compound, symmetry, system, theory, density of states N(E) averaged over approximately E_F ± 0.4 eV [states/eV per atom]
Mo4TaTi, Cmmm, "neutral V_Ti defect, 36-atom simulation cell", DFT (r2SCAN), 0.716